[rev-vdW-DF2] N(CH3)2 on Ni/Si-terminated NiSi(111) (remark: this method missed its lab check): ΔE_f (vs. CH4(g), NH3(g), H2(g)) = 0.65 eV
[rev-vdW-DF2//r2SCAN+rVV10] adsorbate-free Al(111), etch step SF6(g) → 3 F (each on 1 Al) + SF3 (near the surface, with no covalent bond to it), where the SF3 is held as a cation (SF6 breaking its S-F bond), lateral cell area of 1.10 nm² (remark: not checked against measurements): reactant adsorption energy before reaction (negative means binding) = -0.18 eV, reaction energy with the separated reactants as the zero of energy = -5.08 eV
[r2SCAN ΔSCF on r2SCAN+rVV10 geometries] Si(100)(2×1) with 0.5 ML NH2 and 0.5 ML H paired on each dimer, with NH2 confined to one side of the row, C atom (bonded to H and 2 C; one of 3 alike) of intact adsorbed MgCp2, 0.85 nm⁻² coverage (remark: not checked against measurements; partly dissociated, with a bond stretched by over 18%): ΔBE(C 1s) vs. C bonded to H, 2 C and Mg in MgCp2(g) = -2.84 eV, initial-state part of the C 1s shift (relative to C bonded to H, 2 C and Mg in gaseous MgCp2) = -1.38 eV, final-state (screening) part of the C 1s shift (relative to C bonded to H, 2 C and Mg in gaseous MgCp2) = -1.46 eV
[HSE06 (partly with r2SCAN force constants) + T-matrix and Boltzmann transport] beta-SiC, Ru_Si defect, electrically neutral (remark: the same calculation in r2SCAN missed its lab check; may not be converged in the phonon mesh; from a small supercell, whose images affect the defect strongly): lattice heat conductivity for 1 × 10¹⁷ defects per cubic centimetre at 300 K = 536 W/m-K, κ_lat(300 K) at a defect concentration of 1×10¹⁸ cm⁻³ = 506 W/m-K, lattice thermal conductivity κ_l (300 K, 1e19 defects/cm³) = 408 W/m-K, κ_latt(300 K) at a defect concentration of 1×10²⁰ cm⁻³ = 227 W/m-K